amorphous AlSiON (24 at.% Al, 18.1 at.% Si, 29.5 at.% O and 28.4 at.% N) by r2SCAN+rVV10 (remark: a learned potential made the glass; this method failed its lab check; its conductivities tend to be low) -> κAF(300 K) 1.37 W m-1 K-1, thermal diffusivity D at T = 300 K 0.610 mm²/s
amorphous SiAlON (26.4 at.% Si, 14.8 at.% Al, 26.5 at.% O and 32.3 at.% N) by r2SCAN+rVV10 (remark: a learned potential made the glass; this method failed its lab check; its conductivities tend to be low) -> κAF(300 K) 1.30 W m-1 K-1, thermal diffusivity D at T = 300 K 0.606 mm²/s